Within r²SCAN+rVV10 shifted to the HSE06 gap, monoclinic C8H8Ag2N6O7S (space group Cc) is found to have a refractive index at long wavelengths of 1.85, an electronic permittivity of 3.44, a refractive index at 589 nm of 1.93, a birefringence at long wavelengths of 0.176, a birefringence at 589 nm of 0.210 and a Abbe number of 14.
VP (space group Pnma) was studied in r2SCAN, where its resistivity times mean free path along worst axis equals 42.6 ×10⁻¹⁶ Ω m².
Within r²SCAN+U, monoclinic Li2MoP2O8 (space group Cc) is found to have a volume of 12.9 Å³ per atom.
Rb4Al2S5 (space group Pna21) was studied in r²SCAN+rVV10, where its electron density of states mass equals 0.34 m_e, its effective density of conduction states at 300 K equals 5e+18 per cm³, its distance to the next conduction band equals 0.66 eV, its hole mass equals 9.1 m_e, its hole density of states mass equals 9.6 m_e and its effective density of valence states at 300 K equals 7.5e+20 per cm³.
BaZnAsO (space group P-3m1) was studied in r2SCAN, where its nearest neighbours (Zn–O) equals 2.12 Å, its nearest neighbours (As–As) equals 2.44 Å and its nearest neighbours (Ba–O) equals 2.56 Å.
tetragonal cerium nickel arsenide (CeNi2As2) (space group I4/mmm) was studied in r2SCAN, where its mean Bader basin volume (Ce) equals 20.0 Å³, its mean Bader basin volume (Ni) equals 12.6 Å³ and its mean Bader basin volume (As) equals 19.2 Å³.
hexagonal intermetallic Sr3Ca2Bi3 (space group P6_3/mcm) was studied in r²SCAN+rVV10, where its states at the Fermi level per eV per atom of its element (Sr 4d) equals 0.050, its states at the Fermi level per eV per atom of its element (Ca 3d) equals 0.005, its states at the Fermi level per eV per atom of its element (Bi 6s) equals 0.001 and its states at the Fermi level per eV per atom of its element (Bi 6p) equals 0.017.
Within r²SCAN+U+rVV10, tetragonal cesium manganese bromide (Cs3Mn2Br7) (space group I4/mmm) is found to have a distance to the next valence band of its spin of 0.00 eV.
Within r2SCAN, ScRuCuIn (space group Pmmm) is found to have an absorption of a small sphere in water (400 to 700 nm) of 14 μm²/μm³ and an absorption of a small sphere in water (700 to 1350 nm) of 7.2 μm²/μm³.
monoclinic sodium lead magnesium oxide (Na2Pb2MgO6) (space group C2/m) was studied in r2SCAN, where its electrons per atom (filled shells, Pb 6s) equals 0.9, its band centre from the valence band top (filled shells, Pb 6s) equals -6.36 eV, its electrons per atom (filled shells, Pb 6p) equals 0.9, its band centre from the valence band top (filled shells, Pb 6p) equals -2.81 eV, its electrons per atom (filled shells, O 2p) equals 5.0 and its band centre from the valence band top (filled shells, O 2p) equals -1.41 eV.
Within r2SCAN, cubic intermetallic LaAg4Sn (space group F-43m) is found to have a volume of 21.5 Å³ per atom.
trigonal indium rhodium telluride (InRh2Te3) (space group P-3m1) was studied in r2SCAN, where its computed band gap equals 0.00 eV.